First-principles data

1. monoclinic CoSn2I6 (#12): r²SCAN+rVV10 m_h* (harmonic average over directions) 0.443 m0, largest local spin magnetic moment μ_spin 2.534 μB
2. rhombohedral HgCd4Se5 (#160): N12-SX calculated smallest direct gap 0.917 eV
3. orthorhombic MgHgS2 (#26): DFT-r2SCAN m_h* (harmonic average over directions) 0.567 m0, E − E(R-3m) -35.61 meV per atom
4. YIr4In (F-43m): DFT-HSE06 (remark: without LO-TO splitting) highest optical phonon frequency at Γ 241 cm-1
5. Be5SSe4 (R3m): SevenNet-l3i5+D3(BJ) (machine-learned potential) K_0 87 GPa
6. cubic magnesium hexafluorogermanate (#225): SOGGA Hill-averaged Poisson ratio 0.277, longitudinal wave speed c_L in a polycrystal 6.673 km/s, shear sound speed (polycrystalline) 3.704 km/s, Debye temperature (elastic) 516.2 K
7. orthorhombic Al3GaPSb3 (#38): DFT-HSE06 m_h* (harmonic average over directions) 0.190 m0
8. orthorhombic In2GaNAs2 (#44): PET-OMAD-S (machine-learned potential) lowest ω_opt(Γ) (< 0 if imaginary) 49.56 cm-1
9. trigonal TaTi2Co9 (#164): PBEsol+SOC DOS near E_F (about ±0.4 eV) 1.360 states/eV per atom
10. cubic Lu3GaC (#221): DFT-PBEsol crystal density 10.01 g/cm³, avg. NN distance r_NN 2.518 Å, length of lattice vector a 4.651 Å, avg. NN distance at the Lu site (2 neighbors) 2.325 Å
11. tetragonal Ti2TaLi (#123), on the lattice of Ti2TaZn: optB88-vdW DOS near E_F (about ±0.2 eV) 1.293 states/eV per atom, average v_F 2.455 10⁵ m/s
12. monoclinic CaCu2Sn2 (#12): DFT-HSE06 V/N 21 Å³ per atom
13. orthorhombic Nb5Ni (#65): DFT-PBEsol lowest ω_opt(Γ) (< 0 if imaginary) 99.87 cm-1
14. tetragonal BaZn2GeGa (#107): DFT-PBEsol DOS near E_F (about ±0.2 eV) 0.322 states/eV per atom, G_H 39.39 GPa, isotropic Young's modulus in the Voigt–Reuss–Hill (VRH) scheme 96.65 GPa, C11 104.5 GPa, C12 29.93 GPa, C13 42.80 GPa
15. monoclinic ScIn2AlN4 (#10): DFT-PBEsol ΔH_f -0.7 eV/atom
16. trigonal Hg2Cd4SeTe5 (#156): DFT-r2SCAN (remark: without LO-TO splitting) highest optical phonon frequency at Γ 165 cm-1
17. cubic Ba2AuP (#225): DFT-PBEsol V/N 29 Å³ per atom
18. orthorhombic Sc2Ni2Si (#71): SevenNet-l3i5 (machine-learned potential) V/N 16 Å³ per atom
19. tetragonal HfRu2P2 (#139): MACE-MPA-0 (machine-learned potential) C44 15.90 GPa, Hill-averaged Poisson ratio 0.402, longitudinal wave speed c_L in a polycrystal 5.303 km/s, shear sound speed (polycrystalline) 2.143 km/s, Debye temperature (elastic) 295.1 K
20. cubic SrBa (#221): DFT-PBEsol (remark: doubtful: two programs disagree under PBEsol) ρ(300 K) 30 μΩ-cm
21. In2Ga2PNAs2 (Pm): MS1 energy of mixing ΔE_mix (reference states: InGaNAs and InGaPAs, both in space group Pmn21) 25.88 meV per atom
22. rhombohedral MoSiC2 (#160): DFT-r2SCAN V/N 12 Å³ per atom
23. MnGaF6 (R-3): WC calculated band gap E_g 0.0 eV
24. trigonal In3Bi2 (#164), on the lattice of In3Sb2: MACE-MPA-0 (machine-learned potential) (remark: without LO-TO splitting) highest optical phonon frequency at Γ 101 cm-1